DFT results

Compound & Symmetry & Functional & Real part of the dielectric constant at a wavelength of 633 nm & ε_2 at 633 nm \\
\hline
W3V2Nb & No. 12 & r2SCAN meta-GGA & -1.5 & 25 \\
ZnZr6Sc & No. 38 & r2SCAN meta-GGA & -2.9 & 25 \\
Ti4FeN2 & Cmcm & r2SCAN meta-GGA & 2.4 & 25 \\
La6SbSe3S2 & No. 12 & r2SCAN+rVV10 & 1.3 & 2.7 \\
InAg2Ca3 & No. 123 & r2SCAN meta-GGA & -6.7 & 6.7 \\
CuFr2O2 & No. 139 & r2SCAN+rVV10 & -0.45 & 1.6 \\
D03 Mg3Y & No. 225 & r2SCAN meta-GGA & -2.5 & 20 \\
Sc8GeP3Se4 & R-3m & r2SCAN meta-GGA & 5.9 & 9.0 \\
Cu10YLa & No. 47 & r2SCAN meta-GGA & -7.3 & 8.9 \\
AuPd15Hf4 & No. 123 & r2SCAN meta-GGA & 24 & 27 \\
RuTc3 & No. 194 & r2SCAN meta-GGA & 3.2 & 35 \\
Co7Fe & No. 123 & r2SCAN meta-GGA & -9.1 & 23 \\
Y2RuInC & P4/mmm & r2SCAN meta-GGA & 2.8 & 19 \\
Ti6C5O & C2/m & r2SCAN meta-GGA & 8.7 & 10 \\
AlAu5Mg4 & No. 123 & r2SCAN meta-GGA & -32 & 16 \\
GaZn2La3 & No. 65 & r2SCAN meta-GGA & -5.1 & 23 \\
NiMg3La & No. 11 & r2SCAN meta-GGA & -9.9 & 20 \\
Ga3Pd2Ba2 & No. 12 & r2SCAN meta-GGA & -0.55 & 14 \\
BiY6Sb2Te3 & No. 12 & r2SCAN+rVV10 & 7.4 & 4.7 \\
AuIr4Nb5 & No. 123 & r2SCAN meta-GGA & 9.5 & 23 \\
CeNi4Si & Cmmm & r2SCAN meta-GGA & -8.9 & 22 \\
Ga4PtSc5 & No. 123 & r2SCAN meta-GGA & -2.4 & 22 \\
Pd3Ge & No. 62 & r2SCAN meta-GGA & -3.6 & 23 \\
AlZn2AuBa & No. 44 & r2SCAN meta-GGA & -8.8 & 19 \\